[RPBE] diffusion of the pair of substitutional Mo and a vacancy on Si sites along the (110) twin boundary in MnP-type NiSi (remark: not checked against measurements): ΔE_seg (reference: same defect in bulk NiSi, negative = segregation favored) = -1.72 eV